Simulation summary

Calculations on one impact of a neutral 15 eV Ar atom on Cl/Si(100)-(2×1) (two Cl per dimer, one on each atom) (incident along the normal, aimed at a point 0.1 Å from the highest Si atom, on a line that passes 0.75 Å from Cl 1.9 Å above the top and 0.10 Å from Si at the top, slab at 0 K, depths below the host's highest atom, negative above it) with r²SCAN molecular dynamics (remark: one trajectory, not a mean) yield a depth z of the projectile 1.3 fs into the simulation of -5.53 Å, a depth z of the projectile 8.9 fs into the simulation of -4.88 Å, a depth z of the projectile 16.6 fs into the simulation of -4.23 Å, a depth z of the projectile 25.1 fs into the simulation of -3.59 Å, a depth z of the projectile 29.3 fs into the simulation of -3.35 Å and a depth z of the projectile 38.8 fs into the simulation of -3.04 Å.
With r²SCAN molecular dynamics, we obtain for one impact of a neutral 50 eV Ar atom on pristine copper (111) surface (normal impact, aim point at in-plane distances of 0.71 and 1.90 Å from two outermost-layer Cu atoms, sample at 0 K, depths referenced to the topmost host atom, negative outward) (remark: one trajectory, not a mean) a depth z of the projectile 24.3 fs into the simulation of -0.73 Å, a depth z of the projectile 33.5 fs into the simulation of -0.52 Å, a depth z of the projectile 62.9 fs into the simulation of -1.40 Å, a depth z of the projectile 77.8 fs into the simulation of -2.06 Å, a depth z of the projectile 91.1 fs into the simulation of -2.65 Å and a depth z of the projectile 117.7 fs into the simulation of -3.85 Å.
With r²SCAN molecular dynamics, we obtain for one impact of a neutral 14.3 eV Xe atom on pristine platinum (111) surface (45° off-normal incidence, aimed along a line 0.97 Å from one top-layer Pt atom and 1.34 Å from another, substrate temperature 0 K, depths relative to the highest substrate atom, negative above it) (remark: one trajectory, not a mean) a depth z of the projectile 90.3 fs into the simulation of -1.61 Å, a depth z of the projectile 94.3 fs into the simulation of -1.57 Å, a depth z of the projectile 133.7 fs into the simulation of -1.96 Å, a depth z of the projectile 174.4 fs into the simulation of -2.69 Å, a depth z of the projectile 234.7 fs into the simulation of -3.83 Å and a depth z of the projectile 275.2 fs into the simulation of -4.58 Å.
Calculations on one impact of a neutral 5 eV Cl atom on fluorinated monoclinic HfO2(-111) surface with 18.3 F atoms per nm² (incidence: normal, impact parameters: 1.14 Å (F, 1.0 Å above origin) and 1.30 Å (Hf, 0.5 Å below origin), slab temperature: 0 K, depth origin: topmost host atom, positive downward) with r²SCAN molecular dynamics (remark: one trajectory, not a mean) yield a depth z of the projectile 1.3 fs into the simulation of -4.01 Å, a depth z of the projectile 13.3 fs into the simulation of -3.38 Å, a depth z of the projectile 25.4 fs into the simulation of -2.75 Å, a depth z of the projectile 36.8 fs into the simulation of -2.23 Å, a depth z of the projectile 39 fs into the simulation of -2.14 Å and a depth z of the projectile 60.8 fs into the simulation of -1.53 Å.